{"formula": "chalcopyrite CuGaS2", "case": "cobalt substituting for copper, in the growth limit that most favours this defect", "xc": "r2SCAN with HSE06 band edges", "ΔH_f (E_F = E_VBM + E_g/2) [eV]": 0.25}
{"formula": "rhombohedral BaMg(CO3)2", "sg": "R-3c", "case": "hydrogen interstitial, in the growth limit that most favours this defect", "xc": "r2SCAN with HSE06 band edges", "remark": "further charges may be stable", "ΔH_f (E_F = E_VBM + E_g/2) [eV]": 1.61}
{"formula": "tetragonal Ba4Zr3TiO12", "sg": "I4mm", "case": "vacancy on the oxygen sublattice, Wyckoff position 2a at (0, 0, -0.0), chemical potentials most favourable to the defect", "xc": "r2SCAN with HSE06 band edges", "remark": "further charges may be stable; By its imaginary polar vibration the perfect crystal would distort at 0 K, and these numbers are for the undistorted form", "ΔH_f (E_F = E_VBM + E_g/2) [eV]": -2.48}
{"formula": "FeSbS", "sg": "P21/c", "case": "O on S's site, in the growth that favours it most", "xc": "r2SCAN with HSE06 band edges", "ΔH_f (E_F = E_VBM + E_g/2) [eV]": 1.91}